DFT results

zinc diselenide (ZnSe<sub>2</sub>) (P6<sub>3</sub>/mmc, No. 194)
functional: LDA
formation energy from the elements: -0.06 eV/atom

L12 trinickel aluminide
functional: r²SCAN
remark: doubtful: it includes the strain energy of another functional's geometry
formation energy from the elements: -0.43 eV/atom
lab value: formation enthalpy -37.6 kcal/mol (Cu3Au type)